Calculated properties

| Compound | Space group | System | Functional | Remark | Formation energy relative to the unstrained crystal at +1.5% hydrostatic volume strain, charge -1, Fermi energy at the valence band edge [meV] | Formation energy at +2% (001) biaxial strain relative to the unstrained crystal, charge state -1, Fermi level at the valence band maximum [meV] | Change in defect formation energy at +1% strain under uniaxial stress along [100] for charge state -1, most favorable orientation, Fermi level at the VBM [meV] |
|---|---|---|---|---|---|---|---|
| anatase titanium(IV) oxide | I4_1/amd | F_{O}-Mg_{Ti} pair, lowest formation energy configuration for each q | HSE06 hybrid DFT | an unsure charge correction; not checked against measurements | -84 | -287 | -73 |